Calculated properties

amorphous indium gallium zinc oxide with an atomic ratio of In:Ga:Zn = 2:1:2, Zn atom (bonded to 4 O; 3.66 Å from the defect) at interstitial H (charge +1; as a hydroxyl; nearest metals In at 2.5 Å, In at 2.7 Å, In at 2.8 Å, Zn at 2.8 Å and In at 2.9 Å)
functional: HSE06 on r2SCAN geometries
remark: such values missed their lab check; a learned potential made the glass; includes a lasting rearrangement of the glass; the sign means little, as η is near 1
⁶⁷Zn quadrupolar coupling constant C_Q: -27.2 MHz

Pb single atom on defective free-standing 1H-MoS2 monolayer with a four-atom vacancy (1 Mo + 3 neighbouring S) cut from the upper side, at the transition state for crossing the sheet
functional: r2SCAN+rVV10
energy penalty for distorting the sheet: 2.67 eV

amorphous In-Ga-Zn oxide (In:Ga:Zn = 1:1:2), In atom (neighbours O at 2.09, 2.16, 2.19, 2.25, 2.27 and 2.29 Å; nearest metal Zn at 3.01 Å; 4.41 Å from the defect) at an O vacancy (charge +1; the missing O was bonded to 1 Ga and 3 Zn; nearest metals Ga at 1.8 Å, Zn at 2.1 Å, Zn at 2.2 Å, Zn at 2.2 Å and In at 2.9 Å)
functional: r2SCAN
remark: not checked against measurements; a learned potential made the glass; it may ionize in a larger cell; this method's Ga and In couplings were 30 to 70% too small in two measured radicals; the isotropic part lacks core polarization; this form is never the stable one in HSE06
isotropic part of the ¹¹⁵In hyperfine tensor: 96.2 MHz
principal ¹¹⁵In hyperfine coupling constant of least magnitude: 95.0 MHz
intermediate-magnitude principal value of the ¹¹⁵In hyperfine tensor: 95.3 MHz
principal ¹¹⁵In hyperfine coupling constant of greatest magnitude: 98.4 MHz

the reaction SiH3OC(CH3)(CHC(CH3)(O))* → acac* + SiH3* on Mo(110), acac: acetylacetonate
functional: r2SCAN+rVV10//rev-vdW-DF2
remark: the same calculation in rev-vdW-DF2 missed its lab check; it probably has a faster way to split
apparent activation barrier, referenced to the gas-phase reactant: -4.65 eV

bare Ru(0001), reaction RuO4 → RuO3* + O* at a full inhibitor layer of acetylacetone (enol) (bound by Hacac → C5H7O2* + ½ H2; 2.5 per nm²), less one molecule per cell,, 1.57 nm² cell
functional: r2SCAN+rVV10
remark: not checked against measurements
E_TS relative to the separated reactants: -5.17 eV
change in transition-state energy on inhibition, inhibited minus uninhibited, most favourable site on each surface: 0.09 eV

gas-phase reaction RuCp(dmpd) + H2 → Ru(dmpd)H + CpH, dmpd: 2,4-dimethylpentadienyl
functional: transition-state theory on CCSD(T)//PBE0-D3(BJ)
remark: not checked against measurements; the saddle lies below the separated products; oxidative addition wasn't searched
lg(k′/s⁻¹) at 200 °C and 100 Pa coreactant partial pressure, pseudo-first-order: -23.5
lg(k′/s⁻¹) at 300 °C and 100 Pa coreactant partial pressure, pseudo-first-order: -17.7
lg(k′/s⁻¹) at 400 °C and 100 Pa coreactant partial pressure, pseudo-first-order: -13.6

(10-10)-oriented 180° domain wall in Al0.417In0.583N with the wurtzite structure, zigzag IDB* wall, 1 random configuration, cell size 216 sites
functional: r2SCAN+rVV10
average length of the bonds formed by Al within a ferroelectric domain: 1.919 Å
average length of the bonds formed by In within a ferroelectric domain: 2.144 Å
avg. Al bond length, DW region: 1.912 Å
avg. In bond length, DW region: 2.137 Å

(0001) plane of graphite, one impact of a neutral 56 eV Ar atom, normal impact, aim point at in-plane distances of 0.70 and 0.72 Å from two outermost-layer C atoms, sample at 0 K, depths referenced to the topmost host atom, negative outward
functional: r2SCAN molecular dynamics
remark: the total energy wasn't well conserved; one trajectory, not a mean
slab kinetic energy at 27.4 fs: 20.97 eV
slab kinetic energy at 38.1 fs: 13.96 eV
slab kinetic energy at 149.8 fs: 28.48 eV
slab kinetic energy at 326.8 fs: 24.00 eV
slab kinetic energy at 480.6 fs: 19.64 eV
slab kinetic energy at 693.3 fs: 24.52 eV

MnP-type NiSi(010) / N-terminated rock-salt TiN(111) (7 atomic planes) / MnP-type NiSi(010) junction, bottom-to-top order, 4:15:4 commensurate interface supercell (surface cells per layer), max. strain 3.7%, layer-to-layer twist of close-packed rows 5°, then 5°
functional: LAK + Landauer transport
remark: the same calculation in r2SCAN missed its lab check on sharp joins of pure metals; an idealized interface; may not be converged
area-specific resistance: 4.98 fΩ m²
average electron reflection coefficient: 73.6 %
Landauer conductance divided by cross-sectional area: 0.1478 ×10¹⁵ S/m²

gas-phase dissociative attachment (e + W(C6H6)(CO)3 → CO + W(C6H6)(CO)2⁻)
functional: PBE0-D3(BJ)//ωB97X-D3(BJ)
remark: not checked against measurements
thermochemical reaction threshold ΔE(0 K): 1.31 eV

gas-phase reaction YCp2Cl → YCp2 + Cl
functional: a collision-limit estimate on PBE0-D3(BJ)
remark: not checked against measurements
upper-bound log10 k(p→∞) at 200 °C, with k in s⁻¹: -42.0
upper-bound log10 k(p→∞) at 300 °C, with k in s⁻¹: -31.8
upper-bound log10 k(p→∞) at 400 °C, with k in s⁻¹: -24.6

Tl5Sr3 [Cmcm], r2SCAN cell and atomic positions, with c > a > b
functional: r2SCAN with spin–orbit coupling + Boltzmann transport with a constant relaxation time
remark: the same calculation in r2SCAN missed its lab check on Hall coefficients for a constant mean free path; a component's sign depends on the scattering that is assumed
initial slope dρ_H/dB of the ordinary Hall resistivity for B ∥ a at 295 K (negative if electron-like): 2.37 ×10⁻¹⁰ m³/C
low-field ordinary Hall constant at 295 K for a field applied along the b direction (positive if hole-like): -0.046 ×10⁻¹⁰ m³/C
R_H (ordinary, B → 0, B ∥ c, T = 295 K, negative if electron-like): -0.620 ×10⁻¹⁰ m³/C
directional mean of the ordinary Hall coefficient for ω_cτ ≪ 1 at 295 K (R_H < 0 for electrons): 0.566 ×10⁻¹⁰ m³/C

O vacancy with 2 added H atoms near the amorphous HfO2/amorphous In3GaZn2O8 interface, a-In3GaZn2O8 side of interface 2, d = 0.5 Å
functional: r2SCAN
remark: one site in one model; one charge is only metastable; the same calculation in HSE06 missed its lab check
ε(+2/0) − E_VBM, a-In3GaZn2O8: 2.24 eV

the gas-phase protolysis RhCl(CO)2 + CH3CH(CH3)OH → Rh(CH3CH(CH3)O)(CO)2 + HCl
functional: PBE0-D3(BJ)//ωB97X-D3(BJ)
remark: the same calculation in ωB97M-V missed its lab check on transition metals' reaction enthalpies
Δ_rH(298 K): 48.5 kJ/mol

AlN(10-10) passivated with a single NH2 on every outermost Al and a single H on every outermost N, etch step *Al + *NH2 + HBr(g) → *Al-Br + NH3(g) (HBr turning NH2 into NH3), simulation box with 0.93 nm² in-plane area
functional: rev-vdW-DF2//r2SCAN+rVV10
remark: not checked against measurements
net energy change from isolated reactants to isolated products: -0.81 eV
overall reaction energy at the best site identified (reactants and products both separated): -0.92 eV

N occupying the oxygen site in amorphous 2:1:1 In-Ga-Zn oxide, O site with initial bond lengths O–Ga = 1.86 and 1.88 Å, O–Zn = 2.10 Å, O–In = 2.14 Å
functional: HSE06
remark: a learned potential made the glass; not checked against measurements, and a related check on crystals missed; one site in one model
ΔE for filling V_O with ½N2 (q = 0 → -1, E_F = E_CBM, negative if favorable): -0.50 eV
ΔE for filling V_O with ½N2 (q = +2 → -1, E_F = E_CBM, negative if favorable): -0.69 eV